First-principles data

Calculations on an O atom (bonded to 4 In; 3.45 Å from the defect) at an O vacancy (charge +2; the missing O was bonded to 4 In; nearest metals In at 2.1 Å, In at 2.4 Å, In at 2.6 Å, In at 3.1 Å and In at 3.1 Å) in amorphous In-Zn oxide (In:Zn = 5:1) with LAK on r²SCAN geometries (remark: such values missed their lab check; a learned potential made the glass) yield a ¹⁷O quadrupolar coupling constant C_Q of -2.82 MHz.
With HSE06 on r²SCAN geometries, we obtain for an O atom (bonded to 1 In and 3 Zn; 3.56 Å from the defect) at an O vacancy (charge 0; the missing O was bonded to 2 In and 2 Zn; nearest metals In at 1.7 Å, Zn at 2.1 Å, Zn at 2.4 Å, In at 2.6 Å and Zn at 3.2 Å) in a-In-Zn-O (cation ratio In:Zn = 1:2) (remark: such values missed their lab check; a learned potential made the glass; it may ionize in a larger cell) a ¹⁷O quadrupolar coupling constant C_Q of -2.26 MHz.
Calculations on an O atom (bonded to 1 In, 2 Ga and 1 Zn; 3.31 Å from the defect) at an O vacancy with one H 3.9 Å away (charge -1; as H on metal; the missing O was bonded to 2 Ga and 1 Zn; the metals nearest to the vacant site are Zn at 1.2 Å, Ga at 1.8 Å, Ga at 2.2 Å, Zn at 3.1 Å and Zn at 3.6 Å) in amorphous In-Ga-Zn oxide (In:Ga:Zn = 1:3:2) with HSE06 on r²SCAN geometries (remark: such values missed their lab check; a learned potential made the glass; metals trap two of the electrons, and in HSE06 such forms are almost never as stable as charge +1; includes a lasting rearrangement of the glass) yield a ¹⁷O quadrupolar coupling constant C_Q of 2.97 MHz.
Calculations on an O atom (bonded to 1 In and 2 Ga; 3.49 Å from the defect) at an O vacancy (charge 0; the missing O was bonded to 1 In, 1 Ga and 1 Zn; nearest metals Ga at 1.7 Å, Zn at 1.7 Å, In at 2.9 Å, Ga at 3.1 Å and Ga at 3.2 Å) in amorphous In-Ga-Zn-O (In:Ga:Zn = 1:2:1) with HSE06 on r²SCAN geometries (remark: such values missed their lab check; a learned potential made the glass; includes a lasting rearrangement of the glass; the sign means little, as η is near 1) yield a ¹⁷O quadrupolar coupling constant C_Q of -4.13 MHz.
With HSE06 on r²SCAN geometries, we obtain for an O atom (bonded to 3 Ga; 1.67 Å from the defect) at interstitial H (charge -1; as a hydroxyl; nearest metals Ga at 2.3 Å, Ga at 2.4 Å, Ga at 2.6 Å, Ga at 2.7 Å and Ga at 2.8 Å) in amorphous In-Ga-Zn oxide (In:Ga:Zn = 1:4:1) (remark: such values missed their lab check; a learned potential made the glass; metals trap two of the electrons, and in HSE06 such forms are almost never as stable as charge +1; includes a lasting rearrangement of the glass) a ¹⁷O quadrupolar coupling constant C_Q of 4.26 MHz.
With LAK on r²SCAN geometries, we obtain for an O atom (bonded to 2 In and 2 Zn at 1.90 to 2.34 Å) in a-In-Zn-O (cation ratio In:Zn = 2:1) (defect-free, melt-quenched sample 7) (remark: such values missed their lab check; a learned potential made the glass) a ¹⁷O quadrupolar coupling constant C_Q of -1.69 MHz.
Calculations on an O atom (bonded to 2 In and 1 Ga; 3.19 Å from the defect) at an O vacancy (charge 0; the missing O was bonded to 1 In and 2 Ga; nearest metals In at 1.8 Å, Ga at 1.8 Å, Ga at 2.7 Å, Ga at 3.0 Å and In at 3.6 Å) in a-In-Ga-O (cation ratio In:Ga = 2:1) with r2SCAN meta-GGA (remark: such values missed their lab check; a learned potential made the glass; the structure isn't a minimum in HSE06; it may ionize in a larger cell; the sign means little, as η is near 1) yield a ¹⁷O quadrupolar coupling constant C_Q of 4.81 MHz and an asymmetry parameter η of the electric field gradient tensor of 0.90.
Calculations on an O atom (bonded to 1 In and 2 Ga; 3.18 Å from the defect) at an O vacancy (charge 0; the missing O was bonded to 3 In; nearest metals In at 1.4 Å, In at 2.1 Å, In at 2.2 Å, Ga at 3.1 Å and Zn at 3.3 Å) in amorphous In-Ga-Zn oxide (In:Ga:Zn = 2:3:1) with LAK on r²SCAN geometries (remark: such values missed their lab check; a learned potential made the glass) yield a ¹⁷O quadrupolar coupling constant C_Q of 5.64 MHz.
Calculations on an O atom (bonded to 3 Ga; 3.59 Å from the defect) at interstitial H (charge +1; as a hydroxyl; nearest metals Ga at 2.3 Å, Ga at 2.3 Å, Ga at 2.5 Å, Ga at 3.3 Å and Ga at 3.3 Å) in amorphous Ga-Zn oxide (Ga:Zn = 5:1) with LAK on r²SCAN geometries (remark: such values missed their lab check; a learned potential made the glass) yield a ¹⁷O quadrupolar coupling constant C_Q of 5.00 MHz.
With LAK on r²SCAN geometries, we obtain for an O atom (bonded to 1 In and 2 Ga; to 1 In and 1 Ga without the defect; 2.56 Å from the defect) at an O vacancy (charge 0; the missing O was bonded to 4 Ga; nearest metals Ga at 1.5 Å, Ga at 2.0 Å, Ga at 2.3 Å, Ga at 2.4 Å and Ga at 3.3 Å) in a-In-Ga-O (cation ratio In:Ga = 1:5) (remark: such values missed their lab check; a learned potential made the glass) a ¹⁷O quadrupolar coupling constant C_Q of 5.51 MHz.
Calculations on an O atom (bonded to 4 Zn; 2.98 Å from the defect) at an O vacancy holding one H (charge +1; as H on metal; the missing O was bonded to 1 Ga and 3 Zn; nearest metals Zn at 1.8 Å, Zn at 2.0 Å, Zn at 2.3 Å, Ga at 2.9 Å and Zn at 3.4 Å) in amorphous In-Ga-Zn-O (In:Ga:Zn = 2:1:3) with LAK on r²SCAN geometries (remark: such values missed their lab check; a learned potential made the glass) yield a ¹⁷O quadrupolar coupling constant C_Q of 3.33 MHz.
With r²SCAN with semicore states, we obtain for an O atom (bonded to 4 In at 2.06 to 2.31 Å) in amorphous In2O3 (defect-free, quenched sample 6) (remark: such values missed their lab check; a learned potential made the glass) a ¹⁷O quadrupolar coupling constant C_Q of 3.39 MHz.
Calculations on an O atom (bonded to 3 Ga; 2.56 Å from the defect) at an O vacancy holding two H (charge +2; as one H on metal and a hydroxyl; the missing O was bonded to 3 Ga; nearest metals Ga at 1.9 Å, Ga at 2.3 Å, Ga at 2.5 Å, Ga at 2.7 Å and Ga at 2.9 Å) in amorphous-phase Ga2O3 with r2SCAN meta-GGA (remark: such values missed their lab check; a learned potential made the glass) yield a ¹⁷O quadrupolar coupling constant C_Q of 5.18 MHz and an asymmetry parameter η of the electric field gradient tensor of 0.41.
Calculations on an O atom (bonded to 1 In and 3 Zn at 1.93 to 2.11 Å) in a-In-Zn-O (cation ratio In:Zn = 1:5) (defect-free, melt-quenched sample 6) with r²SCAN with semicore states (remark: such values missed their lab check; a learned potential made the glass) yield a ¹⁷O quadrupolar coupling constant C_Q of 2.27 MHz.
Calculations on an O atom (neighbours Zn at 1.96 Å (which has 5 O), Zn at 1.98 Å (3 O), Zn at 1.99 Å (5 O), Zn at 2.30 Å (5 O), Zn at 2.44 Å (5 O); 3.79 Å from the defect) at an O vacancy holding one H (charge -1; as H on metal; the missing O was bonded to 2 In and 2 Zn; nearest metals Zn at 2.0 Å, In at 2.0 Å, Zn at 2.2 Å, In at 2.4 Å and Zn at 3.1 Å) in amorphous In-Ga-Zn-O (In:Ga:Zn = 5:1:6) with r2SCAN meta-GGA (remark: such values missed their lab check; a learned potential made the glass; it may ionize in a larger cell; metals trap two of the electrons, and in HSE06 such forms are almost never as stable as charge +1) yield a ¹⁷O quadrupolar coupling constant C_Q of -1.77 MHz and an asymmetry parameter η of the electric field gradient tensor of 0.63.
Calculations on an O atom (bonded to 1 In, 1 Ga and 2 Zn; 3.31 Å from the defect) at an O vacancy holding two H (charge +2; as one H on metal and a hydroxyl; the missing O was bonded to 4 Zn; nearest metals Zn at 1.8 Å, Zn at 2.1 Å, Zn at 2.7 Å, Zn at 2.9 Å and Ga at 3.5 Å) in amorphous In-Ga-Zn-O (In:Ga:Zn = 1:3:6) with LAK on r²SCAN geometries (remark: such values missed their lab check; a learned potential made the glass) yield a ¹⁷O quadrupolar coupling constant C_Q of -3.45 MHz.
With r2SCAN meta-GGA, we obtain for an O atom (of a hydroxyl; neighbours In at 2.21 Å (which has 5 O), In at 2.22 Å (4 O); H at 0.987 Å; 0.99 Å from the defect) at interstitial H (charge -1; as a hydroxyl; nearest metals In at 2.5 Å, In at 2.6 Å, In at 2.8 Å, In at 3.0 Å and In at 3.3 Å) in a-In-Ga-O (cation ratio In:Ga = 3:1) (remark: such values missed their lab check; a learned potential made the glass; it may ionize in a larger cell; metals trap two of the electrons, and in HSE06 such forms are almost never as stable as charge +1) a ¹⁷O quadrupolar coupling constant C_Q of -4.51 MHz and an asymmetry parameter η of the electric field gradient tensor of 0.72.
Calculations on an O atom (bonded to 4 Zn at 1.92 to 2.04 Å) in a-In-Zn-O (cation ratio In:Zn = 1:3) (defect-free, melt-quenched sample 6) with LAK on r²SCAN geometries (remark: such values missed their lab check; a learned potential made the glass) yield a ¹⁷O quadrupolar coupling constant C_Q of -1.47 MHz.
Calculations on an O atom (bonded to 1 Ga and 3 Zn; 3.12 Å from the defect) at an O vacancy with one H 2.4 Å away (charge -1; as H on metal; the missing O was bonded to 1 Ga and 3 Zn; the metals nearest to the vacant site are Zn at 1.6 Å, Ga at 1.8 Å, Zn at 2.0 Å, Zn at 2.5 Å and Zn at 3.5 Å) in a-Ga-Zn-O (cation ratio Ga:Zn = 1:2) with HSE06 on r²SCAN geometries (remark: such values missed their lab check; a learned potential made the glass; metals trap two of the electrons, and in HSE06 such forms are almost never as stable as charge +1) yield a ¹⁷O quadrupolar coupling constant C_Q of -3.67 MHz.
Calculations on an O atom (bonded to 3 In and 1 Zn; 2.61 Å from the defect) at an O vacancy holding one H (charge +1; as H on metal; the missing O was bonded to 3 In; nearest metals In at 2.1 Å, In at 2.3 Å, In at 2.5 Å, In at 3.1 Å and In at 3.2 Å) in amorphous In-Ga-Zn-O (In:Ga:Zn = 4:1:1) with r2SCAN meta-GGA (remark: such values missed their lab check; a learned potential made the glass) yield a ¹⁷O quadrupolar coupling constant C_Q of 1.84 MHz and an asymmetry parameter η of the electric field gradient tensor of 0.79.
With HSE06 on r²SCAN geometries, we obtain for an O atom (of a hydroxyl; neighbours Ga at 1.88 Å (which has 5 O), Zn at 1.90 Å (4 O); H at 0.989 Å; 0.99 Å from the defect) at interstitial H (charge +1; as a hydroxyl; nearest metals Ga at 2.4 Å, Zn at 2.5 Å, Zn at 2.6 Å, Ga at 2.7 Å and Ga at 3.0 Å) in a-Ga-Zn-O (cation ratio Ga:Zn = 2:1) (remark: such values missed their lab check; a learned potential made the glass; includes a lasting rearrangement of the glass) a ¹⁷O quadrupolar coupling constant C_Q of 6.47 MHz and an asymmetry parameter η of the electric field gradient tensor of 0.41.
Calculations on an O atom (bonded to 1 In, 1 Ga and 1 Zn; 2.93 Å from the defect) at an O vacancy with one H 3.2 Å away (charge -1; as H on metal; the missing O was bonded to 3 In and 1 Ga; the metals nearest to the vacant site are Zn at 1.4 Å, In at 1.8 Å, In at 2.3 Å, Ga at 3.0 Å and Ga at 3.5 Å) in reduced-density amorphous InGaZnO4 (ρ = 5.53 g cm⁻³) with LAK on r²SCAN geometries (remark: such values missed their lab check; a learned potential made the glass; metals trap two of the electrons, and in HSE06 such forms are almost never as stable as charge +1; includes a lasting rearrangement of the glass) yield a ¹⁷O quadrupolar coupling constant C_Q of 4.11 MHz.
Calculations on an O atom (bonded to 2 In and 1 Ga at 1.82 to 2.18 Å) in amorphous In-Ga-Zn-O (In:Ga:Zn = 2:1:2) (defect-free, melt-quenched sample 6) with r²SCAN with semicore states (remark: such values missed their lab check; a learned potential made the glass) yield a ¹⁷O quadrupolar coupling constant C_Q of 4.68 MHz.
Calculations on an O atom (bonded to 4 Zn; 3.10 Å from the defect) at interstitial H (charge -1; as a hydroxyl; nearest metals Zn at 2.2 Å, Zn at 2.3 Å, Zn at 2.3 Å, Zn at 2.4 Å and Zn at 2.5 Å) in amorphous Ga-Zn oxide (Ga:Zn = 1:5) with r2SCAN meta-GGA (remark: such values missed their lab check; a learned potential made the glass; it may ionize in a larger cell; metals trap two of the electrons, and in HSE06 such forms are almost never as stable as charge +1) yield a ¹⁷O quadrupolar coupling constant C_Q of -1.45 MHz and an asymmetry parameter η of the electric field gradient tensor of 0.59.